Calculated properties

1. PuGa2 intermetallic in Fd-3m: PET-OMat-S (machine-learned potential) bulk modulus B_0 63 GPa
2. Ta2Mo5C3N4 in P-6m2: HSE bulk modulus B_0 370 GPa
3. CsFeGaF6 (cesium iron gallium fluoride) in P312: PET-OMat-S (machine-learned potential) bulk modulus B_0 32 GPa
4. Pt4Au5 in I4/mmm: GGA-PBEsol bulk modulus B_0 218 GPa
5. AgSbTe in C2/m: PET-OMat-S (machine-learned potential) bulk modulus B_0 28 GPa
6. Fe4Pt2Pd5Ni5 intermetallic in Cm: PET-OMat-S (machine-learned potential) bulk modulus B_0 142 GPa
7. Ba3Mg5ZnSb6 in P31m: PET-OMat-S (machine-learned potential) bulk modulus B_0 37 GPa
8. SrAu2Cu in R-3m: SevenNet-l3i5 (machine-learned potential) bulk modulus B_0 61 GPa
9. Nb2NiSi2 (niobium nickel silicide) in C2/m: GGA-PBEsol bulk modulus B_0 216 GPa
10. InBiTe (indium bismuth telluride) in Pnma: GGA-PBEsol bulk modulus B_0 25 GPa
11. RuPdSb (ruthenium palladium antimonide) in F-43m: HSE bulk modulus B_0 168 GPa
12. Ni5Al intermetallic in Pmmn: GGA-PBEsol bulk modulus B_0 213 GPa